At the DFT (r2SCAN) level, RbKH2 in P4/mmm shows a min. optical phonon freq. at Γ (imag. as negative) of 51.10 cm-1.

According to EAM (force field), 2H-gold (+1.6% biaxial strain parallel to (11-20)) has a min. optical phonon freq. at Γ (imag. as negative) of 37.20 cm-1.